crystal & case & theory & remark & result \\
\hline
bare cubic TaN(100), distorted & reaction BuPO3H2 → O2P(OH)Bu* + H* (by O-H scission, with the H going to the surface's N; BuPO3H2 = butylphosphonic acid), 1.54 nm² cell, gas at 10 Pa & transition-state theory on r2SCAN+rVV10 & this method missed its lab check on sticking probabilities; a structure isn't fully relaxed; an upper limit; no saddle was found; the ideal slab's distortion is peculiar to this cell & log10 γ (γ = reaction probability per collision) at 250 °C 0.0 \\
net process consuming one RuO$_4$(g) and 4/5 Si$_2$H$_6$(g) and releasing 8/5 SiO(g) and 12/5 H$_2$O(g) per atom of solid Ru deposited & - & ωB97M(2) with measured sublimation enthalpies & the same calculation in ωB97M-V missed its lab check & reaction enthalpy ΔH at T = 298 K -5.51 eV \\